formula & case & functional & remark & ¹¹⁵In NMR quadrupolar coupling parameter C_Q [MHz] & asymmetry parameter η of the electric field gradient tensor \\
\hline
amorphous InGaZnO4 of low density (4.75 g/cm³) & In atom (bonded to 5 O; to 4 O without the defect; 2.84 Å from the defect) at interstitial H (charge +1; as a hydroxyl; nearest metals Ga at 2.5 Å, Ga at 2.7 Å, In at 2.8 Å, Ga at 3.3 Å and Ga at 3.9 Å) & r²SCAN & such values missed their lab check, which had only other elements; a learned potential made the glass; includes a lasting rearrangement of the glass & 154 & 0.48 \\